Computed values

gaseous Co(NH2)2, name: diamidocobalt
functional: ωB97M-V//ωB97X-D3(BJ)
remark: not a one-electron transition, so may not be a spectrum's first strong band
change in the anion's energy on relaxing from the neutral's geometry: -0.06 eV

boron-doped wurtzite AlN (16.7% of cation sites), (0001) film at +3% biaxial strain, one quasi-random Al40B8N48 cell, uniform polarization reversal through the layered hexagonal structure
functional: r2SCAN+rVV10
remark: this method missed its lab check; real films switch at far lower fields
intrinsic coercive field from the path's steepest slope (forward): 29.8 MV/cm
intrinsic coercive field from the path's steepest slope (backward): 27.6 MV/cm

HfO2 (polar orthorhombic, Pca2_1) co-doped with La on 6.25% and Y on 6.25% of cation sites, with charge-compensating vacancies on 3.12% of the O sublattice, stress-free, one quasi-random Hf28La2Y2O62 cell
functional: DFT-LDA
mean static permittivity (at fixed strain): 24.6
static permittivity along the long axis a (at fixed strain): 20.3
static permittivity along b (at fixed strain): 24.1
static permittivity along the polar axis c (at fixed strain): 29.4

[Zr(C2H4NO2)(OH)3(H2O)](aq) + C2H5NO2 ⇌ [Zr(C2H4NO2)2(OH)2(H2O)2](aq), ligand, in any protonation state: glycinate
functional: PBE0-D3(BJ)/SMD//B3LYP-D4 with 12 explicit outer waters
remark: not checked against measurements, and ωB97M-V/SMD's mean absolute error on binding constants is 1.8 log units
log10 of the equilibrium constant at 25 °C: 1.8

reaction Ti(CH3)2Cp2(g) + 2/3 Si3H8(g) → TiSi2(s) + 12/5 CpH(g) + 52/15 H2(g)
functional: optB88-vdW//rev-vdW-DF2
remark: this method missed its lab check, putting depositions too far uphill
electronic reaction energy: 1.24 eV
reaction free energy with each gas at 1 bar (200 °C): -1.46 eV
reaction free energy with each gas at 1 bar (300 °C): -1.95 eV
reaction free energy with each gas at 1 bar (400 °C): -2.44 eV

single-silanol-terminated (101) surface of α-cristobalite SiO2 with a hydroxyl density of 4.9 nm⁻², etch step (*O)3Si(OCH3) + HF(g) → (*O)3SiF + CH3OH(g) (HF replacing OCH3), 1.63 nm² cell
functional: transition-state theory on rev-vdW-DF2//r2SCAN+rVV10
remark: r2SCAN+rVV10 missed its lab check on barriers
log10 of the rate of crossing the barrier in s⁻¹ (from the gas at 1 Torr, per free site, 250 °C): -3.0
log10 of the rate of crossing the barrier in s⁻¹ (from the gas at 1 Torr, per free site, 600 °C): -1.0
log10 of the rate constant of crossing the barrier in s⁻¹ (from the adsorbed state, 25 °C): -7.2
log10 of the rate constant of crossing the barrier in s⁻¹ (from the adsorbed state, 250 °C): 1.2
log10 of the rate constant of crossing the barrier in s⁻¹ (from the adsorbed state, 600 °C): 5.6

amorphous Ga-Zn mixed oxide with a molar Ga-to-Zn ratio of 1:1, Zn atom (neighbours O at 1.91, 1.94 and 2.03 Å; H at 1.64 Å; nearest metal Zn at 2.99 Å; 1.64 Å from the defect) at an O vacancy holding one H (charge -1; as H on metal; the missing O was bonded to 2 Ga and 2 Zn; nearest metals Ga at 1.3 Å, Zn at 1.8 Å, Zn at 2.1 Å, Zn at 3.2 Å and Zn at 3.4 Å)
functional: HSE06 ΔSCF on r2SCAN geometries
remark: not checked against measurements; a learned potential made the glass; metals trap two of the electrons, and in HSE06 such forms are almost never as stable as charge +1; without the cell's charged background, about 0.2 eV higher per unit of positive charge
core-level Zn 2p binding-energy shift (relative to its element's mean in the defect-free film): -0.49 eV

gaseous CF3CH2CHF2, name: 1,1,1,3,3-pentafluoropropane
functional: r2SCAN-D4//ωB97X-D3(BJ)
remark: this method's mean absolute error is over its lab check's limit
vertical ionization energy: 12.18 eV

one Ru atom filling a single Ni vacancy 5.0 Å beneath the Ni/Si-terminated (010) facet of NiSi, axes b < a < c
functional: BEEF-vdW on rescaled rev-vdW-DF2 geometries
remark: the same calculation in rev-vdW-DF2 missed its lab check on pure metals
substitution energy (Ru taken from solid Ru, Ni returned to ferromagnetic solid Ni): 0.03 eV

antipolar orthorhombic (Pbca) Hf0.5Zr0.5O2 with Ca on 3.12% of the cation sites and compensating vacancies on 1.56% of the O sites, clamped to the polar phase's (001) plane at +3% biaxial strain, in its own lowest orientation, one quasi-random Zr16Hf15CaO63 cell
functional: HSE06 on r2SCAN+rVV10 geometries
remark: not checked against measurements
calculated band gap (counting any defect levels): 5.48 eV

non-crystalline Al2O3 with 7.2 surface OH groups per square nanometer, reaction MoCl5 → MoCl4* + Cl* at a full inhibitor layer of hexafluoroacetylacetone (enol) (bound by Hhfac + OH* → C5HO2F6* + H2O; 2.7 per nm²), less one molecule per cell,, 1.11 nm² cell
functional: r2SCAN+rVV10
remark: one patch of a glass that a learned potential made; the slab has a lower form
Bader charge of the reacting Al atom at the transition state: 2.58 e
Bader charge of the reacting O atom at the transition state: -1.32 e
Bader charge of the reacting Mo atom at the transition state: 2.20 e
Bader charge of the reacting Cl atom at the transition state: -0.59 e

substitutional H on an O site (H_O) in low-density amorphous InGaZnO4 (5.24 g/cm³), mean over sites
functional: HISS + transition-state theory with r2SCAN prefactors
remark: a learned potential made the glass; not checked against measurements
log10 of the lowest-barrier hop's rate per second (charge +1, H moves among the metals, at 100 °C): -5.6
log10 of the lowest-barrier hop's rate per second (charge +1, H moves among the metals, at 250 °C): -0.2
log10 of the lowest-barrier hop's rate per second (charge +1, H moves among the metals, at 400 °C): 2.8